{"formula": "Si3N4 on the polar faces of GaN", "case": "added O atom (bonded to 1 H at 0.96 Å and 1 Si at 1.64 Å with an angle of 122°; 1.2 Å into the amorphous Si3N4 from the interface at the N face (000-1) of GaN) at a Si dangling bond (backed by three N) with added OH (charge 0; 1.4 Å into the amorphous Si3N4 from the interface at the N face (000-1) of GaN) in a stack", "xc": "PBEsol ΔSCF on HSE06 geometries", "remark": "atoms' shifts narrowly missed their lab check; one small model of the interface", "core-level O 1s binding energy (from the valence band maximum of GaN, calibrated to one measured line) [eV]": 530.62}
{"formula": "amorphous SiO2 with 4.1 OH per nm²", "case": "band of the bend of OH bonded to Si (mixed with the Si-O stretch of O bonded to Hf and Si; Si-O stretch of OH bonded to Si; the higher in wavenumber of 2 such; one mode per cell) at the reacting site after the step O-H* + (O)2Hf(C5H5)(NMe2)* → (O)3Hf(C5H5)* + HNMe2 (earlier: HfCp(NMe2)3 binds at O-H and loses NMe2 as HNMe2, then the grafted group loses NMe2 as HNMe2 to another O-H), 1.5 nm² cell", "xc": "rev-vdW-DF2", "remark": "such values missed their lab check in r2SCAN+rVV10; one small patch, and a learned potential made the glass; the product may have lower forms", "harmonic wavenumber [cm-1]": 987}